[r2SCAN] diffusion of Ti through the fcc Ir lattice (remark: this method missed its lab check): Ea (diffusion, incl. any defect formation) = 4.43 eV
[r²SCAN+rVV10] single ruthenium adatom at the B-type step edge, with its triangular microfacet, on gold (111) (remark: this method missed its lab check on metal adatoms; the adatom is metastable, as it's lower once it enters or rearranges the surface): Ead at the lower side of the step edge (isolated-atom reference, negative = stable) = -4.242 eV
[transition-state theory on r²SCAN+rVV10] BSG dielectric containing four boron atoms per 15 silicon atoms (represented by Si₃₀B₈O₇₂), reaction B-O + H2 → B-H + H-O of one molecule with one B-O bond, single representative site, bond length 1.36 Å, bond angle 125° at the leaving O, nearest neighbors 3 O for the attacked B and 1 B and 1 Si for the leaving O (remark: not checked against measurements; the glass is a bond-switching model; the attacked bond doesn't fully break; no tunnelling or back reaction): pre-exponential factor including the ZPE term at 900 °C (log10 of the value in s⁻¹) = 8.6
[LAK on r²SCAN geometries] a-InZnO (In:Zn = 5:1), In atom (bonded to 6 O at 2.08 to 2.23 Å), defect-free, melt-quenched sample 3 (remark: such values missed their lab check, which had only other elements; a learned potential made the glass): quadrupole coupling constant C_Q of ¹¹⁵In = 140 MHz
[RPBE] Σ3 (112)[1-10] symmetric tilt CSL boundary in CsCl-type RhAl with Al substituted by Sn, solute coverage of one atom per 0.87 nm² (remark: not checked against measurements): E_seg at the most stable segregation site, relative to a substitutional site in bulk RhAl (negative if bound) = -0.83 eV
[ωB97M-V//ωB97X-D3(BJ)] the gas-phase dissociation RhCp(NCMe)⁻ → Rh(NCMe) + Cp⁻, NCMe: acetonitrile (remark: not checked against measurements; the ion may have a lower form): ΔE of dissociation at 0 K = 2.74 eV
[DD-PBE0 on HSE06 geometries] wurtzite aluminum nitride, Na-on-Al substitution (Na(Al)), charge q = 0, electron spin 1, symmetry ≈ Cs: net unpaired spin on all aluminum atoms combined = 0.00 electrons, net unpaired spin on all nitrogen atoms combined = 1.94 electrons, net unpaired spin on all sodium atoms combined = 0.06 electrons
[HSE06-D3(BJ)//r²SCAN+rVV10] (111) CaF₂, ligand transfer F* + Hhfac → hfac* + HF, which hands hfac to a top Ca atom (originally bonded to 7 F), surface area of 1.52 nm² per cell (remark: not checked against measurements): E_ads before reaction (negative = bound) = -0.82 eV, energy change of reaction, separated reactants to products after desorption = 0.09 eV
[r2SCAN] wurtzite GaN (P63mc), Be on Ga's site next to Sn on Ga's site, charge 0, atom: N with 1 Be at 1.86 Å, 2 Ga at 1.95 Å and 1 Sn at 2.03 Å, 1.9 Å from the defect: ground-state partial charge on nitrogen from Bader analysis = -1.68 e, change in N Bader charge relative to the perfect crystal = -0.07 e
[PBEsol] polar orthorhombic (Pca21) ZrO₂, film orientation (011), biaxial strain +3%, switching mode uniform, path via tetragonal (remark: the same calculation in r2SCAN+rVV10 missed its lab check; the tetragonal structure is distorted; real films switch at far lower fields): homogeneous-switching coercive field from the path's steepest slope, forward = 9.1 MV/cm, intrinsic coercive field from the maximum slope of the switching path, backward = 9.1 MV/cm
[r²SCAN molecular dynamics] disilicon dinitride oxide (Si₂N₂O), recoiling O atom, sinoite-type, c < b < a setting, 2-coordinated by Si, 200-atom cell, T = 0 K, PKA direction ~3° from [100], 18° from the closest bond direction, passing 0.5 Å from the Si atom 1.6 Å ahead, one run, E_PKA = 35.7 eV: kinetic energy of the primary knock-on atom at 27.63 fs = 5.21 eV, kinetic energy of the primary knock-on atom at 42.29 fs = 2.67 eV, kinetic energy of the primary knock-on atom at 62.03 fs = 0.64 eV, kinetic energy of the primary knock-on atom at 93.98 fs = 0.24 eV, kinetic energy of the primary knock-on atom at 139.11 fs = 1.12 eV, kinetic energy of the primary knock-on atom at 208.19 fs = 0.09 eV
[r²SCAN+rVV10 on rescaled r²SCAN geometries] cubic trinickel silicide (Ni₃Si) (Pm-3m), Ar trapped at a vacancy of Ni (remark: not checked against measurements; the lowest interstitial has a host atom off its site, which may take a high barrier to reach; in the undisturbed crystal it would dissolve less, bind to vacancies more strongly and perhaps move faster; the small cell strains the interstitial, raising its energy): base-10 logarithm of the number of vacancies per host atom needed to bind half of the argon atoms at 100 °C = -65.2, base-10 logarithm of the number of vacancies per host atom needed to bind half of the argon atoms at 400 °C = -35.8, base-10 logarithm of the number of vacancies per host atom needed to bind half of the argon atoms at 800 °C = -22.2